GGA-PBEsol predicts that GaAl₃O₆ (R3̄, rhombohedral) (ordering with R3̄ symmetry, 50% of pairs unlike) has an energy relative to the R3 order of 3.133 meV/atom.